DFT results

monoclinic Ca2CrO7V (Cm) | r2SCAN+U shifted to the HSE06 gap | zero-frequency electronic refractive index 1.92 | ε_∞ 3.70 | refractive index at 589 nm 1.98 | optical birefringence (λ → ∞) 0.082 | refractive-index anisotropy at 589 nm 0.088 | photon energy at which the direct absorption coefficient reaches 1 μm⁻¹ 3.72 eV
cubic La3OSc (Pm-3m) | r2SCAN+rVV10 | Bader partial charge averaged over La sites 0.48 e | Bader partial charge averaged over Sc sites 0.03 e | Bader partial charge averaged over O sites -1.46 e
orthorhombic B3NbZr (Cmcm) | DFT-r2SCAN (remark: metallic, and in good metals electrons carry most of the heat) | κ_e (Wiedemann–Franz, 300 K) 74 W m-1 K-1 | B/G 1.16 | longitudinal acoustic velocity 9.08 km s⁻¹ | shear wave velocity 5.75 km s⁻¹ | average elastic wave velocity v_m 6.33 km s⁻¹ | Debye temperature (Θ_D) 854 K | minimal lattice thermal conductivity (k_min) 2.4 W m-1 K-1
hexagonal Nb2NiZn3 (P6_3/mmc) | DFT-r2SCAN | absorption cross section per unit volume of a small sphere in water from 400 to 700 nm 15 μm²/μm³ | absorption cross section per unit volume of a small sphere in water from 700 to 1350 nm 4.5 μm²/μm³